Computed values

Crystal, Case, Method, Remark, Result
a-SiO2 (4.1 OH/nm²), "reaction O-[C4H12NSi]* + WCl5 → O-WCl4* + [C4H12NSi]Cl at a full inhibitor layer of bis(dimethylamino)dimethylsilane (bound by SiMe2(NMe2)2 + H* → SiC4H12N* + C2H7N; 2.1 per nm²), 1.45 nm² periodic slab, gas held at 10 Pa", transition-state theory on rev-vdW-DF2//r2SCAN+rVV10, not checked against measurements; one patch of a glass that a learned potential made; the slab has a lower form; with estimated vibrations, "log10 of the net rate per site in s⁻¹ at 250 °C, for this reaction in the absence of competing ones -20.1; log10 of the net rate per site in s⁻¹ at 400 °C, for this reaction in the absence of competing ones -15.6; log10 of the net rate per site in s⁻¹ at 550 °C, for this reaction in the absence of competing ones -12.8"
bare Ru(0001) surface, "reaction H2 → H* + H*, 1.01 nm² periodic slab, gas held at 10 Pa", transition-state theory on r2SCAN+rVV10, this method missed its lab check on barriers; assumes that the H is carried off; the adsorbed molecule has a nearly broken bond, "log10 of the net rate per site in s⁻¹ at 150 °C, for this reaction in the absence of competing ones 5.3; log10 of the net rate per site in s⁻¹ at 250 °C, for this reaction in the absence of competing ones 5.2; log10 of the net rate per site in s⁻¹ at 350 °C, for this reaction in the absence of competing ones 5.2; log10 of the net rate per site in s⁻¹ at 450 °C, for this reaction in the absence of competing ones 5.1"
bare W(110) surface, "reaction Si(OH)(OtBu)3 → C12H27O4Si* + H* (by C-H scission; Si(OH)(OtBu)3 = tris(tert-butoxy)(hydroxy)silane), 1.13 nm² periodic slab, gas held at 10 Pa", transition-state theory on optB88-vdW//r2SCAN+rVV10, r2SCAN+rVV10 missed its lab check on sticking probabilities; assumes that the H is carried off; crowded by its periodic images; the adsorbed molecule has a nearly broken bond; with estimated vibrations, "log10 of the net rate per site in s⁻¹ at 150 °C, for this reaction in the absence of competing ones 4.2; log10 of the net rate per site in s⁻¹ at 250 °C, for this reaction in the absence of competing ones 4.2; log10 of the net rate per site in s⁻¹ at 350 °C, for this reaction in the absence of competing ones 4.1; log10 of the net rate per site in s⁻¹ at 450 °C, for this reaction in the absence of competing ones 3.8"
a-Si3N4 slab terminated by NH2 (4.3 nm⁻²) and NH (4.3 nm⁻²), "reaction Ru(tmm)(CO)3 → Ru(tmm)(CO)2* + CO (Ru(tmm)(CO)3 = tricarbonyl(trimethylenemethane)ruthenium) at a full inhibitor layer of 2,2,6,6-tetramethyl-3,5-heptanedione (enol) (bound by Hthd + NH2* → C11H19O2* + NH3; 1.7 per nm²), 1.16 nm² periodic slab, gas held at 10 Pa", transition-state theory on optB88-vdW//r2SCAN+rVV10, "not checked against measurements; from a constrained structure, not a true saddle; its edge-sharing tetrahedra may be unusually reactive; one patch of a glass that a learned potential made; the final products' energy is unknown; the slab has a lower form; with estimated vibrations", "log10 of the net rate per site in s⁻¹ at 150 °C, for this reaction in the absence of competing ones -54.9; log10 of the net rate per site in s⁻¹ at 250 °C, for this reaction in the absence of competing ones -44.4; log10 of the net rate per site in s⁻¹ at 350 °C, for this reaction in the absence of competing ones -37.3"